Formula & Symmetry & System & lab value & Functional & Remark & Result \\
\hline
WO3 & Pm-3m & - & - & GGA-PBEsol & without LO-TO splitting & ω_max(Γ) 573 cm-1 \\
MnPt₃O₈ & C2/m, #12 & under biaxial strain of +0.75% in the (001) plane & - & GGA-PBE & - & lattice constant a 9.016 Å; b-axis lattice constant 6.274 Å; lattice constant c 4.560 Å; theoretical density 9.889 g/cc; mean NN distance 1.966 Å; shortest Pt–neighbor distance in the first coordination shell 2.008 Å \\
MnPd & Pm3̄m, #221 & - & MnPd (CuAuI type, P4/mmm): ordered moment = 4.4 μB (for Mn, 298 K, neutron diffraction) & GGA-PBE & not the ground state & density of states N(E) averaged over approximately EF ± 0.2 eV 0.578 states/eV per atom; average electron speed at the Fermi level 5.771 10⁵ m/s; spin polarization around the Fermi energy -45.88 %; largest atomic spin magnetic moment 3.834 Bohr magnetons \\
H₄FeMnO₄ & P2/m, #10 & - & - & optB86b-vdW & not the ground state & net spin moment 0.90 μB per atom \\